Simulation summary

Within ωB97X-D3(BJ), gaseous W(CO)5(NH3)⁻ (doublet, anion of: amminepentacarbonyltungsten) is found to have a minimum W–C distance between central atom and ligand of 1.956 Å, a longest W(center)–C(ligand) distance of 2.045 Å, an interatomic distance d(W-N) of 2.442 Å, a θ_min(C–W–C) of 90 degrees, a widest C–W–C angle of 179 degrees and a min ∠C-W-N of 89 degrees.